| compound | symmetry | method | remark | mean electron mass [electron masses] |
|---|---|---|---|---|
| In3GaAlP5 | Cm | r2SCAN | - | 0.12 |
| tetragonal In4AlPAs4 | I-4m2, No. 119 | HSE06 | - | 0.06 |
| tetragonal Rb2Mg2PSb | P4mm, No. 99 | r2SCAN | - | 0.21 |
| tetragonal MgGe3O4 | I4mm, No. 107 | optB88-vdW | - | 0.80 |
| Cd2HgZn2Se5 | R3m | HSE06 | - | 0.09 |
| Ga5PAs3Sb | Imm2 | AK13 | - | 0.09 |
| tetragonal Na5PS | P4/mmm, No. 123 | r2SCAN | - | 0.20 |
| tetragonal KNaSe | P4/nmm, No. 129 | GAM | - | 0.25 |
| rhombohedral ScZn3GaO6 | R3m, No. 160 | r2SCAN+D3(BJ) | - | 0.32 |
| cubic Ra2YAsO6 | Fm-3m, No. 225 | HSE06 | doubtful | 0.40 |
| rhombohedral SnGeO3 | R3, No. 146 | r2SCAN+rVV10 | - | 1.02 |
| rhombohedral BaSrTe2 | R3m, No. 160 | LDA | - | 0.50 |
| orthorhombic SnGeSi4 | Imm2, No. 44 | r2SCAN | - | 0.29 |
| TaNb3N4 | Cm | HSE06 | - | 0.46 |
| tetragonal HfGeO4 | I41/amd, No. 141 | PBEsol | - | 0.44 |
| orthorhombic SnPbSi2O8 | Cmm2, No. 35 | PBEsol | - | 0.22 |
| AgZnInTe2Se | P1 | HLE17 | - | 0.11 |
| orthorhombic Ga2Al2N3P | Cmm2, No. 35 | LAK | - | 0.25 |
| trigonal Sr2PbS3 | P-3m1, No. 164 | PBEsol | - | 0.31 |
| hexagonal LaSH | P63/mmc, No. 194 | LDA+U+SOC | - | 0.40 |
| cubic NaBaHgAs | F-43m, No. 216 | PBEsol | - | 0.17 |
| tetragonal SrCaO2 | I41/amd, No. 141 | r2SCAN | - | 0.54 |
| monoclinic Tl2PbBr2I2 | C2/m, No. 12 | PBEsol | - | 0.41 |
| tetragonal Rb3AuI2 | I4/mmm, No. 139 | r2SCAN+D3(BJ) | - | 0.60 |